Formula & Symmetry & Method & Result \\
\hline
V2Mn2Fe2GeSi & P-4m2 & r2SCAN & mean Bader basin volume (V) 9.0 Å³; mean Bader basin volume (Mn) 11.1 Å³; mean Bader basin volume (Fe) 11.6 Å³; mean Bader basin volume (Ge) 13.3 Å³; mean Bader basin volume (Si) 12.3 Å³ \\
Zn$_{2}$Pt$_{9}$Co & P4/mmm, #123 & r2SCAN & field gradient Vzz (Co) -2.88 ×10²¹ V/m²; field gradient's asymmetry (Co) 0.00; quadrupole coupling size (Co) 29.3 MHz; highest NQR line (Co) 6.28 MHz; field gradient Vzz (Zn) 0.10 ×10²¹ V/m²; field gradient's asymmetry (Zn) 0.00 \\
Zr2NbGe6 & C222 & r2SCAN & colour CIELAB (L*) 80; colour CIELAB (a*) 0.00; colour CIELAB (b*) -1; colour CIELAB (C*) 1 \\
Zr$_{2}$CuAcN$_{4}$ & Cmcm, #63 & r2SCAN shifted to the HSE06 gap & refractive index at 589 nm (along a) 3.21; refractive index at 589 nm (along b) 2.96; refractive index at 589 nm (along c) 3.24 \\
InSn2Bi & P4/mmm & r2SCAN+rVV10 & absorption of a small sphere in water (400 to 700 nm) 6.0 μm²/μm³; absorption of a small sphere in water (700 to 1350 nm) 1.3 μm²/μm³ \\
Pt$_{2}$LaCaAs$_{2}$ & P-3m1, #164 & r2SCAN & calculated band gap 0.00 eV \\
Ga$_{4}$MgCa & Immm, #71 & r2SCAN & states at the Fermi level 0.28 per eV per atom \\
ZnNaPO$_{4}$ & P2$_{1}$/c, #14 & r2SCAN & electrons per atom (filled shells, Zn 3d) 9.9; band centre from the valence band top (filled shells, Zn 3d) -3.78 eV; electrons per atom (filled shells, P 3p) 1.1; band centre from the valence band top (filled shells, P 3p) -4.92 eV; electrons per atom (filled shells, O 2p) 5.2; band centre from the valence band top (filled shells, O 2p) -2.71 eV \\
VCsSbI$_{6}$ & P312, #149 & r2SCAN+U+rVV10 & formation energy -0.78 eV per atom \\
TaTiS$_{4}$ & C2/m, #12 & r2SCAN+rVV10 & interband ε2 (0.5 eV) 4.4; interband ε2 (0.75 eV) 1.3; interband ε2 (1 eV) 5.9; interband ε2 (1.25 eV) 7.6; interband ε2 (1.5 eV) 9.5; interband ε2 (2 eV) 11 \\
C$_{18}$H$_{24}$CuN$_{12}$O$_{10}$V$_{2}$ & P-1, #2 & r2SCAN+rVV10 & volume 9.9 Å³ per atom \\
Ca4Sn2N & I41/amd & r2SCAN & reflectance (450 nm) 46 %; reflectance (550 nm) 43 %; reflectance (633 nm) 44 %; reflectance (650 nm) 44 % \\
CdCu$_{2}$Nd$_{2}$ & P4/mbm, #127 & r2SCAN & plasma frequency 3.78 eV; rms Fermi velocity 3.85 ×10⁵ m/s; resistivity times mean free path 13.9 ×10⁻¹⁶ Ω m²; lowest plasma frequency 3.73 eV; highest plasma frequency 3.87 eV; resistivity times mean free path along best axis 13.6 ×10⁻¹⁶ Ω m² \\
Rb$_{2}$H$_{4}$TeO$_{6}$ & C2/c, #15 & r2SCAN+rVV10 & electrons per atom (filled shells, Te 5p) 1.3; band centre from the valence band top (filled shells, Te 5p) -5.13 eV; electrons per atom (filled shells, O 2p) 5.1; band centre from the valence band top (filled shells, O 2p) -2.29 eV \\
Al$_{7}$Cu$_{2}$Y$_{2}$Eu & R-3m, #166 & r2SCAN & volume 18.7 Å³ per atom \\
RbUTiO5 & C2/c & r2SCAN+U & largest spin moment within a sphere 0.90 μB; mean spin splitting in the top 1 eV of filled states 0.004 eV; mean spin splitting in the bottom 1 eV of empty states 0.027 eV \\